At the r2SCAN meta-GGA level, Ru substituting for Ni at the (111) twin boundary in MnP-type NiSi (0.88 solute atoms per nm²) shows a smallest distance between an ruthenium atom and any silicon atom of 2.40 Å, a smallest distance between an ruthenium atom and any nickel atom of 2.77 Å and a normal expansion relative to the clean grain boundary of 0.00 Å.